At the hybrid DFT (HSE06) level, Tc on Ge's site in diamond-cubic Ge (Fd-3m) (net spin 1 μB at charge 0 and 0 μB at charge -1) (remark: such values missed their lab check) shows a relaxation energy (charge 0, from the geometry of charge -1) of 0.06 eV, a Huang Rhys factor (charge 0, from the geometry of charge -1) of 2.7, an effective phonon energy (charge 0, along the 0/-1 configuration coordinate) of 21 meV, a relaxation energy (charge -1, from the geometry of charge 0) of 0.06 eV, a Huang Rhys factor (charge -1, from the geometry of charge 0) of 2.7 and an effective phonon energy (charge -1, along the 0/-1 configuration coordinate) of 22 meV.
According to hybrid DFT (HSE06), interstitial H near the interface of amorphous ZrO2 on amorphous Al2O3 (4.2 Å into the amorphous ZrO2 from interface 2, bonded to 1 O at charge +1, bonded to 2 Zr at charge -2) (remark: one site in one model; the glass itself may hold the carrier; this method missed its lab check) has a transition level above valence band of amorphous ZrO2 (-1/-2) of 4.83 eV, a transition level below conduction band of amorphous ZrO2 (-1/-2) of 0.23 eV, a transition level above valence band of amorphous Al2O3 (-1/-2) of 4.46 eV and a transition level below conduction band of amorphous Al2O3 (-1/-2) of 0.98 eV.
According to hybrid DFT (HSE06), oxygen-vacancy–sulfur complex near the interface of an amorphous SiO<sub>2</sub> film on amorphous InGaZnO<sub>4</sub> (0.7 Å into the amorphous InGaZnO4 from interface 2) (remark: one site in one model; this method missed its lab check) has an isotropic S-33 hyperfine coupling of the atom with the most spin (charge state +1) of 104.9 MHz.
According to HSE06 ΔSCF, an Al atom (bonded to 1 O at 1.80 Å and 3 N at 1.85 to 1.88 Å; bonded to the added O; 1.5 Å into the Al0.25Ga0.75N from the interface at the N face (000-1) of Al0.25Ga0.75N) at an N dangling bond (backed by two Ga and one Al) with O in place of the N (charge 0; 1.1 Å into the Al0.25Ga0.75N from the interface at the N face (000-1) of Al0.25Ga0.75N) in a stack of polar-oriented Al<sub>0.25</sub>Ga<sub>0.75</sub>N with SiO<sub>2</sub> overlayers (remark: atoms' shifts narrowly missed their lab check; one small model of the interface; the frozen core made Al's shifts 12% off in test molecules) has a core-level Al 2p binding-energy shift (relative to the mean line inside the Al0.25Ga0.75N without the defect) of 0.16 eV.
According to ωB97M-V//ωB97X-D3(BJ), the gas-phase ion-pair formation e⁻ + CoCp(C2Me2) → Co(C2Me2)⁺ + Cp⁻ + e⁻ (C2Me2: 2-butyne) (remark: not checked against measurements; a ground state's spin is unsure) has a thermochemical threshold energy at 0 K of 7.93 eV.
At the r²SCAN+rVV10 level, polar orthorhombic (Pca21) HfO2 with Lu on 6.25% of the cation sites and compensating vacancies on 1.56% of the O sites (clamped to the polar phase's (001) plane at -2% biaxial strain, in its own lowest orientation, one quasi-random Hf30Lu2O63 cell) (remark: not checked against measurements) shows an energy relative to the polar Pca21 film of -25.3 meV per formula unit.
At the rev-vdW-DF2 level, the splitting of surface-bound SiH<sub>3</sub>CH<sub>3</sub> into adsorbed SiH<sub>2</sub>CH<sub>3</sub> and one hydrogen adatom on the silicon-terminated (10-12) face of NbSi<sub>2</sub> precovered with 5.2 iodine atoms per square nanometer (1.53 nm² cell) (remark: this method missed its lab check on clean surfaces' barriers; the layer rearranges into a higher form than its reference, and a lower one may exist; the surface itself rearranges) shows a reverse activation barrier from the separately adsorbed products of 0.57 eV.
According to ωB97M-V without VV10//ωB97X-D3(BJ), gaseous Hf(allyl)(NMe2)3 (name: (allyl)tris(dimethylamido)hafnium) has a dipole moment of 0.24 D.
According to RPBE on r²SCAN+rVV10 geometries, a shorted metal-ferroelectric-metal structure of Pca2_1 ZrO<sub>2</sub>(001) with Ti-terminated TiN(111) as top and bottom electrodes (8 cation planes thick, rock-salt TiN strained to fit the film, abrupt single-domain model, polarization counted from cubic fluorite, with 1/2 O removed for each outermost cation at its top interface, polarized away from the top interface) (remark: not checked against measurements; includes any change in the interface's reconstruction) has an energy change from the stoichiometric interface (relative to O2 at 0 K, uncorrected) of 4.40 eV per O removed.
According to rev-vdW-DF2, Ti substituted for one Si atom in the top plane of the Si-terminated C49-TiSi<sub>2</sub>(021) surface (axes a < c < b) (remark: the real surface would probably be partly covered by its own adatoms; metastable, as the impurity lies lower away from the site) has a height of Ti above the clean surface's top atoms of 0.28 Å, a displacement of Ti from the lattice site of 0.63 Å, a distance from Ti to the nearest Si of 2.54 Å, a distance from Ti to the nearest Ti of 2.68 Å, a Bader charge of Ti of 0.70 e and a largest displacement of a host atom of 0.20 Å.
According to LAK on r²SCAN geometries, an O atom (bonded to 1 In and 2 Ga at 1.86 to 2.15 Å) (the lower in coupling of 2 such) in a-InGaO (In:Ga = 2:1) (defect-free, quenched sample 4) (remark: such values missed their lab check; a learned potential made the glass) has a quadrupole coupling C_Q of ¹⁷O of 5.59 MHz.
According to r²SCAN+rVV10, the reaction O-H* + O-ZnEt* → (O)2Zn* + C2H6 (later ligand exchange; following O-H* + ZnEt2 → O-ZnEt* + C2H6; the grafted Zn is bonded to one O and one OH of the surface) on hydroxylated rutile SnO<sub>2</sub>(110) (4.7 terminal OH nm⁻², 4.7 bridging OH nm⁻²) (1.29 nm² cell) (remark: sensitive to the slab's thickness) has a Bader charge of the reacting O atom at the transition state of -1.27 e, a Bader charge of the reacting H atom at the transition state of 0.46 e, a Bader charge of the reacting Zn atom at the transition state of 1.26 e and a Bader charge of the reacting C atom at the transition state of -0.37 e.
At the DFT (r2SCAN) level, SiGe (F-43m) with O replacing 1.56% of the Si atoms (3.7×10²⁰ cm⁻³) (ordered alloy, periodic array of neutral dopants, at the undoped r2SCAN lattice, site symmetry 3m, no spin-orbit coupling) (remark: not checked against measurements; another form is close in energy, and other methods may prefer it; other states lie between the host-like edges) shows a calculated gap between the doped cell's filled and empty bands (at the sampled k-points) of 0.360 eV.
According to DFT (r2SCAN), a defect pair of an O vacancy defect and substitutional La on the Zr site in monoclinic zirconia (P2<sub>1</sub>/c) (charge -1, on the O site with 3 Zr at 2.05 to 2.16 Å, atom: Zr with 6 O at 2.05 to 2.31 Å, 2.2 Å from the defect) (remark: the vacancy's electrons may be shared out unevenly) has a Bader charge of Zr (ground state) of 2.20 e and a change in the Bader charge of Zr (from the perfect crystal) of -0.46 e.
According to r²SCAN with a full core hole, an O atom (of a hydroxyl; neighbours Ga at 1.87 Å (which has 4 O), Ga at 1.94 Å (5 O); H at 0.990 Å; 0.99 Å from the defect) at interstitial H (charge +1; as a hydroxyl; nearest metals Zn at 2.3 Å, Ga at 2.4 Å, Zn at 2.5 Å, Ga at 2.6 Å and Zn at 3.1 Å) in non-crystalline In–Ga–Zn oxide with [In]:[Ga]:[Zn] = 1:1:4 (remark: such values missed their lab check; a learned potential made the glass; includes a lasting rearrangement of the glass) has a shift of the onset of the O K-edge absorption (relative to the same atom without the defect) of 1.67 eV and a shift of the centroid of the O K-edge absorption (relative to the same atom without the defect) of 0.87 eV.
At the r²SCAN with HSE06 band edges level, Mn on In's site in InAlP2 (P-4m2) (in the growth that favours it most, with chemical potentials relative to the elements of -0.71 eV for Mn and -0.25 eV for In) (remark: not checked against measurements) shows a formation energy with Fermi level at valence band top (charge +1) of 0.88 eV, a formation energy with Fermi level at valence band top (charge 0) of 1.06 eV, a formation energy with Fermi level at valence band top (charge -1) of 1.74 eV and a formation energy with Fermi level in mid gap of 0.61 eV.